DFT results

Crystal & Space group & System & Functional & Remark & Result \\
\hline
stannite SnHgCu$_2$Te$_4$ & - & - & r²SCAN+rVV10 with HSE06 band edges & - & p type limit above valence band -0.06 eV; n type limit below conduction band -0.01 eV \\
Hf3TiSi4 & Pm & (100) surface, ending in HfSi over HfSi and TiSi and, on the other side, ending in Hf over Si & r2SCAN & - & mean surface energy 2.00 J/m²; mean tensile surface stress averaged over directions 1.3 N/m \\
monoclinic indium gallium zinc oxide & P2/m & Al$_{\mathrm{Zn}}$–N$_{\mathrm{O}}$, ordered mixed crystal & HSE06 & - & binding energy (positive if they attract) (Fermi level at mid-gap) 0.14 eV; binding energy (positive if they attract) (Fermi level at the conduction band's bottom) 0.77 eV; binding energy (positive if they attract) (between neutral defects) 1.63 eV \\
YRh2 & Fd-3m & (100) surface, ending in Y over 2 Rh & r2SCAN & - & work function 3.10 eV \\
orthorhombic silver gallium disulfide & - & (0 1 0) surface plane, S termination above AgGa & r2SCAN & - & surface energy 0.43 J/m2 \\
monoclinic Th$_2$NaK$_3$O$_6$ & C2/c & H$_{\mathrm{i}}$ center & HSE06 & - & transition level above valence band (+1/-1) 3.68 eV; transition level below conduction band (+1/-1) 1.58 eV \\
rhombohedral barium hexafluorostannate & R$\bar{3}$ & O$_{\mathrm{F}}$ center & r²SCAN with HSE06 band edges & - & emission width at 300 K (hole capture at charge -1) 0.75 eV \\
carlfriesite (CaTe$_3$O$_8$) & - & V$_{\mathrm{O}}$ center, Wyckoff position 8f (0.1, 0.24, 0.12), at the chemical potential limit most favorable to the defect & r²SCAN with HSE06 band edges & further charges may be stable; From another starting structure this defect rearranged the whole cell, so a lower form exists, its energies are upper limits, and its levels may be wrong & formation energy with Fermi level in mid gap 0.76 eV \\